Computed values

With transition-state theory on r2SCAN+rVV10, we obtain for the reaction O-[C4H12NSi]* + AlMe3 → O-AlMe2* + [C4H12NSi]Me (AlMe3 = trimethylaluminium) at a full inhibitor layer of bis(dimethylamino)dimethylsilane (bound by SiMe2(NMe2)2 + H* → SiC4H12N* + C2H7N; 2.1 per nm²) on a-SiO2 (4.1 OH/nm²) (1.45 nm² cell, gas at 10 Pa) (remark: not checked against measurements; one patch of a glass that a learned potential made; other bonds change too; the slab has a lower form; with estimated vibrations) a log10(net TOF / s⁻¹) at 150 °C, without competing reactions of -10.5, a log10(net TOF / s⁻¹) at 250 °C, without competing reactions of -8.2 and a log10(net TOF / s⁻¹) at 350 °C, without competing reactions of -7.1.
With transition-state theory on rev-vdW-DF2//r2SCAN+rVV10, we obtain for the reaction AlMe2(OiPr) → AlMe(OiPr)* + Me* (AlMe2(OiPr) = isopropoxodimethylaluminium) at a full inhibitor layer of butanethiol (bound by BuSH → C4H9S* + ½ H2; 6.1 per nm²), less one molecule per cell, on Cu(111) (clean surface) (1.48 nm² cell, gas at 10 Pa) (remark: not checked against measurements; the product can fall back, so it assumes a further step that takes 1 s; with estimated vibrations) a log10(net TOF / s⁻¹) at 150 °C, without competing reactions of -13.7, a log10(net TOF / s⁻¹) at 250 °C, without competing reactions of -13.9 and a log10(net TOF / s⁻¹) at 350 °C, without competing reactions of -14.0.
With transition-state theory on r2SCAN+rVV10, we obtain for the reaction MoF6 → MoF6* (between the inhibitors) at a full inhibitor layer of bis(dimethylamino)dimethylsilane (bound by SiMe2(NMe2)2 → SiC4H12N* + C2H6N*; 1.1 per nm²), less one molecule per cell, on TiN(100) (clean surface) (1.78 nm² cell, gas at 10 Pa) (remark: not checked against measurements; a lower path may exist; from a constrained structure, not a true saddle; the top may be a constrained point on the way into the layer; with estimated vibrations) a log10(net TOF / s⁻¹) at 250 °C, without competing reactions of -25.7, a log10(net TOF / s⁻¹) at 400 °C, without competing reactions of -16.7 and a log10(net TOF / s⁻¹) at 550 °C, without competing reactions of -11.0.
Calculations on the reaction O-[C6H15Si]* + MoCl5 → O-MoCl4* + [C6H15Si]Cl at a full inhibitor layer of butyl(dimethylamino)dimethylsilane (bound by SiMe2(nBu)(NMe2) + H* → SiC6H15* + C2H7N; 2.7 per nm²) on a-Al2O3 (7.2 OH/nm²) (1.11 nm² cell, gas at 10 Pa) with transition-state theory on r2SCAN+rVV10 (remark: not checked against measurements; an unconfirmed saddle; one patch of a glass that a learned potential made; the separated products may be too high; the slab has a lower form; with estimated vibrations) yield a log10(net TOF / s⁻¹) at 250 °C, without competing reactions of -14.6, a log10(net TOF / s⁻¹) at 400 °C, without competing reactions of -11.9 and a log10(net TOF / s⁻¹) at 550 °C, without competing reactions of -10.2.
Calculations on the reaction MoO2Cl2 → MoOCl2* + O* at a full inhibitor layer of butylphosphonic acid (bound by BuPO3H2 → PC4H10O3* + ½ H2; 5.9 per nm²) on bare Mo(110) (1.54 nm² cell, gas at 10 Pa) with transition-state theory on optB88-vdW//r2SCAN+rVV10 (remark: not checked against measurements; a structure isn't fully relaxed; from a constrained structure, not a true saddle; its electronic state is in doubt; the adsorbed precursor is ionized, so this holds only at about one per cell; the final products' energy is unknown; the inhibitors move aside, over an unknown barrier; with estimated vibrations) yield a log10(net TOF / s⁻¹) at 250 °C, without competing reactions of -49.1, a log10(net TOF / s⁻¹) at 400 °C, without competing reactions of -38.4 and a log10(net TOF / s⁻¹) at 550 °C, without competing reactions of -31.6.
With transition-state theory on r2SCAN+rVV10, we obtain for the reaction [C2H3O2]* + Mo(CO)6 → [C2H3O2]Mo(CO)5* + CO at a full inhibitor layer of acetic acid (bound by AcOH + NH2* → C2H3O2* + NH3; 4.3 per nm²), less one molecule per cell, on amorphous Si3N4 surface with 4.3 NH2 nm⁻² and 4.3 NH nm⁻² (1.16 nm² cell, gas at 10 Pa) (remark: not checked against measurements; its edge-sharing tetrahedra may be unusually reactive; one patch of a glass that a learned potential made; the slab has a lower form; with estimated vibrations) a log10(net TOF / s⁻¹) at 150 °C, without competing reactions of -7.3, a log10(net TOF / s⁻¹) at 250 °C, without competing reactions of -5.8 and a log10(net TOF / s⁻¹) at 350 °C, without competing reactions of -4.8.
Calculations on the reaction [C4H10O3P]* + MoCl5 → Cl* + [C4H10O3P]MoCl4* at a full inhibitor layer of butylphosphonic acid (bound by BuPO3H2 → PC4H10O3* + ½ H2; 5.4 per nm²), less one molecule per cell, on W(110) (clean surface) (1.48 nm² cell, gas at 10 Pa) with transition-state theory on optB88-vdW//r2SCAN+rVV10 (remark: not checked against measurements; from a constrained structure, not a true saddle; the adsorbed precursor is ionized, so this holds only at about one per cell; the product can fall back, so it assumes a further step that takes 1 s; the reference layer relaxed to a lower form; the top may be a constrained point on the way into the layer; with estimated vibrations) yield a log10(net TOF / s⁻¹) at 250 °C, without competing reactions of 1.0, a log10(net TOF / s⁻¹) at 400 °C, without competing reactions of 0.4 and a log10(net TOF / s⁻¹) at 550 °C, without competing reactions of 0.0.
With transition-state theory on optB88-vdW//r2SCAN+rVV10, we obtain for the reaction HfCp(NMe2)3 → Hf(C5H5)(NMe2)2* + NMe2* (HfCp(NMe2)3 = (cyclopentadienyl)tris(dimethylamido)hafnium) on Ru(0001) (clean surface) (1.01 nm² cell, gas at 10 Pa) (remark: r2SCAN+rVV10 missed its lab check on sticking probabilities; crowded by its periodic images; the product can fall back, so it assumes a further step that takes 1 s; with estimated vibrations) a log10(net TOF / s⁻¹) at 150 °C, without competing reactions of -6.4, a log10(net TOF / s⁻¹) at 250 °C, without competing reactions of -5.2, a log10(net TOF / s⁻¹) at 350 °C, without competing reactions of -4.5 and a log10(net TOF / s⁻¹) at 450 °C, without competing reactions of -5.2.
Calculations on the reaction O-H* + Hf(OtBu)4 → O-Hf(OtBu)3* + tBuOH (Hf(OtBu)4 = tetrakis(tert-butoxo)hafnium) at a full inhibitor layer of trimethoxy(propyl)silane (bound by Si(nPr)(OMe)3 + H* → SiC5H13O2* + CH4O; 2.5 per nm²) on a-HfO2 (6.7 OH/nm²) (1.19 nm² cell, gas at 10 Pa) with transition-state theory on HSE06-D3(BJ)//r2SCAN+rVV10 (remark: not checked against measurements; crowded by its periodic images; from a constrained structure, not a true saddle; one patch of a glass that a learned potential made; the final products' energy is unknown; with estimated vibrations) yield a log10(net TOF / s⁻¹) at 150 °C, without competing reactions of -52.2, a log10(net TOF / s⁻¹) at 250 °C, without competing reactions of -43.8 and a log10(net TOF / s⁻¹) at 350 °C, without competing reactions of -38.1.
With transition-state theory on r2SCAN+rVV10, we obtain for the reaction O-H* + Ru(tmm)(CO)3 → O-Ru(CO)3(tmm·H)* (Ru(tmm)(CO)3 = tricarbonyl(trimethylenemethane)ruthenium) at a full inhibitor layer of bis(dimethylamino)dimethylsilane (bound by SiMe2(NMe2)2 + H* → SiC4H12N* + C2H7N; 2.0 per nm²), less one molecule per cell, on amorphous TiO2 with 4.1 OH per nm² (1.46 nm² cell, gas at 10 Pa) (remark: not checked against measurements; one patch of a glass that a learned potential made; the product can fall back, so it assumes a further step that takes 1 s; with estimated vibrations) a log10(net TOF / s⁻¹) at 150 °C, without competing reactions of -6.6, a log10(net TOF / s⁻¹) at 250 °C, without competing reactions of -7.7 and a log10(net TOF / s⁻¹) at 350 °C, without competing reactions of -8.7.
Calculations on the reaction O-H* + MoCl5 → O-MoCl4* + HCl at a full inhibitor layer of (dimethylamino)trimethylsilane (bound by SiMe3(NMe2) + H* → SiC3H9* + C2H7N; 2.7 per nm²), less one molecule per cell, on amorphous WO3 with 4.1 OH per nm² (a model of tungsten's native oxide) (1.46 nm² cell, gas at 10 Pa) with transition-state theory on HSE06-D3(BJ)//r2SCAN+rVV10 (remark: not checked against measurements; a product has no bond to the surface, and might desorb; a surface atom is drawn up, over an unknown barrier; from a constrained structure, not a true saddle; its electronic state is in doubt; may be too low, as electrons probably enter the slab's coarsely sampled conduction band; one patch of a glass that a learned potential made; with estimated vibrations) yield a log10(net TOF / s⁻¹) at 250 °C, without competing reactions of -6.9, a log10(net TOF / s⁻¹) at 400 °C, without competing reactions of -5.5 and a log10(net TOF / s⁻¹) at 550 °C, without competing reactions of -4.5.
Calculations on the reaction O-[C3H9Si]* + MoO2Cl2 → O-MoOCl2(O[C3H9Si])* at a full inhibitor layer of (dimethylamino)trimethylsilane (bound by SiMe3(NMe2) + H* → SiC3H9* + C2H7N; 3.9 per nm²) on amorphous Ta2O5 with 4.7 OH per nm² (1.27 nm² cell, gas at 10 Pa) with transition-state theory on r2SCAN+rVV10 (remark: not checked against measurements; one patch of a glass that a learned potential made; the product can fall back, so it assumes a further step that takes 1 s; the slab has a lower form; with estimated vibrations) yield a log10(net TOF / s⁻¹) at 250 °C, without competing reactions of -20.1, a log10(net TOF / s⁻¹) at 400 °C, without competing reactions of -17.2 and a log10(net TOF / s⁻¹) at 550 °C, without competing reactions of -16.7.
Calculations on the reaction OH* + EtOH → OEt* + H2O (EtOH = ethanol) on hydroxylated monoclinic ZrO2(-111) with 4.5 bridging OH nm⁻² (1.33 nm² cell, gas at 10 Pa) with transition-state theory on r2SCAN+rVV10 (remark: this method missed its lab check on sticking probabilities; an upper limit; includes a rearrangement of the surface; no saddle was found) yield a log10(net TOF / s⁻¹) at 150 °C, without competing reactions of 4.5, a log10(net TOF / s⁻¹) at 250 °C, without competing reactions of 4.5, a log10(net TOF / s⁻¹) at 350 °C, without competing reactions of 4.4 and a log10(net TOF / s⁻¹) at 450 °C, without competing reactions of 4.3.
Calculations on the reaction Ru(tmm)(CO)3 → C7H5O3Ru* + H* (by C-H scission; Ru(tmm)(CO)3 = tricarbonyl(trimethylenemethane)ruthenium) at a full inhibitor layer of acetic acid (bound by AcOH → C2H3O2* + ½ H2; 6.8 per nm²), less one molecule per cell, on bare Co(0001) (1.47 nm² cell, gas at 10 Pa) with transition-state theory on r2SCAN+rVV10 (remark: not checked against measurements; an unconfirmed saddle; assumes that the H is carried off; the inhibitors move aside, over an unknown barrier; the top may be a constrained point on the way into the layer; with estimated vibrations) yield a log10(net TOF / s⁻¹) at 150 °C, without competing reactions of -9.4, a log10(net TOF / s⁻¹) at 250 °C, without competing reactions of -7.9 and a log10(net TOF / s⁻¹) at 350 °C, without competing reactions of -6.8.